Computed values

Compound & System & Method & Remark & d(C–H) [angstrom] & d(C–N) [angstrom] & Height h above the top non-H atom of the adsorbate-free slab [angstrom] \\
\hline
amorphous SiO2 with 4.1 OH per nm² & C atom (in C3H10N, which has no bond to the surface; bonded to 3 H and N) of reacted HNEtMe (turned into C3H10N (with H from the slab, with no bond to the surface)), coverage 0.69 per nm² & r2SCAN+rVV10 & one small patch, and a learned potential made the glass; the surface is metastable, as it has a lower form; other products may be lower & 1.09 & 1.47 & 1.7 \\